Simulation summary

[r2SCAN+rVV10 shifted to the HSE06 gap] Na2TiO6H6 (No. 148): long-wavelength index of refraction = 1.69, ε_inf = 2.85, refractive index at a wavelength of 589 nm = 1.72, zero-frequency electronic birefringence Δn(0) = 0.041, birefringence Δn at 589 nm = 0.039, Abbe number = 33
[r2SCAN+U] BaNi2Sc8O15 (Cmc21): zz component of the Ba electric-field-gradient tensor in its principal axis system = -11.5 ×10²¹ V/m², Ba quadrupolar asymmetry parameter ηQ = 0.47, abs(CQ) for Ba = 65.5 MHz, frequency of the uppermost Ba NQR line = 33.9 MHz, zz component of the Ni electric-field-gradient tensor in its principal axis system = 0.94 ×10²¹ V/m², Ni quadrupolar asymmetry parameter ηQ = 0.30
[r2SCAN+rVV10] GdSbI6 (No. 5): magnetization = 0.24 T
[r2SCAN+rVV10] BiKCl4 (No. 15): number of 3p electrons per potassium atom in filled states = 6.0, occupied K 3p band center relative to the valence band maximum = -11.58 eV, number of 6s electrons per bismuth atom in filled states = 2.0, occupied Bi 6s band center relative to the valence band maximum = -8.70 eV, number of 6p electrons per bismuth atom in filled states = 1.8, number of 3p electrons per chlorine atom in filled states = 5.5
[r2SCAN+rVV10] Re2Te3S (No. 2): average Bader volume of Re = 15.7 Å^3, average Bader volume of Te = 30.0 Å^3, average Bader volume of S = 22.5 Å^3
[r2SCAN] AlAg2Ba (No. 194): plasma energy ħω_p = 4.98 eV, Fermi velocity vF (rms) = 7.09 ×10⁵ m/s, electrical resistivity times electron MFP = 16.2 ×10⁻¹⁶ Ω m², min. plasma freq. = 1.96 eV, maximum Drude plasma frequency = 5.93 eV, ρ × λ (best axis) = 11.8 ×10⁻¹⁶ Ω m²
[r2SCAN] BeSnN2 (Pna21): band gap pressure coefficient = 16.1 meV/GPa, computed dE_g/d ln V = -2.73 eV, computed V(∂Eg^dir/∂V) = -2.73 eV, K = 169 GPa
[r2SCAN+U] MoCrHgF6 (No. 163): closest Cr–F contact distance = 1.92 angstrom, closest Mo–F contact distance = 2.08 angstrom, closest Hg–F contact distance = 3.49 angstrom
[r2SCAN] AlGa10Mg6 (No. 162): interband contribution to ε2 at 3 eV = 7.9, interband contribution to ε2 at 5 eV = 1.8
[r2SCAN] Nb2VSb (Ama2): modulus of elasticity in shear = 84.9 GPa, elastic modulus (E) = 218 GPa, transverse contraction ratio = 0.28, theoretical density = 8.60 g/cm3, K = 168 GPa, universal anisotropy index A^U = 0.30
[HSE06] Nb2HgTe4 (No. 156): largest sphere-integrated Nb moment magnitude = 0.69 Bohr magnetons
[r2SCAN] LuRh3B2 (P6/mmm) (remark: metallic, and in good metals electrons carry most of the heat): κe (Wiedemann–Franz, 300 K) = 20 W/m-K, Pugh's ratio B/G = 2.02, longitudinal sound velocity = 5.95 km/s, shear wave velocity = 3.25 km/s, mean sound speed = 3.62 km/s, Debye characteristic temperature = 460 K, minimum lattice thermal conductivity κ_min = 1.3 W/m-K